| Crystal | Space group | Case | Method | Result |
|---|---|---|---|---|
| cobalt | P63/mmc | (0001) cleavage through a layer of substitutional Au on Co sites, Au at the cleaved surface after relaxation, Au areal density 4.78 nm⁻², i.e. 1 per 4 in-plane primitive cells, uncharged cell, interlayer spacing 1.98 Å at the cut | DFT-PBEsol | work function (of the face with Au) 5.33 eV |
| titanium nitride | Fm-3m | (100) cleavage through a layer of substitutional Cl on N sites, Cl at 2.79 atoms per nm² = 1 per 4 primitive cells of the plane, no net charge, cut between atomic planes spaced 2.12 Å, Ti+N on both sides, relaxed cleaved surface carrying Cl | DFT-r2SCAN | work function (of the face with Cl) 3.37 eV |